Simulation summary

underdense amorphous InGaZnO<sub>4</sub> of density 5.24 g/cm³, O atom (bonded to 1 In and 3 Zn; 3.07 Å from the defect) at an O vacancy (charge 0; the missing O was bonded to 1 Ga and 2 Zn; nearest metals Ga at 1.6 Å, Zn at 1.7 Å, Zn at 2.1 Å, Zn at 2.9 Å and Ga at 3.0 Å); HSE06 on r²SCAN geometries (remark: such values missed their lab check; a learned potential made the glass; includes a lasting rearrangement of the glass); quadrupole coupling C_Q of ¹⁷O 1.99 MHz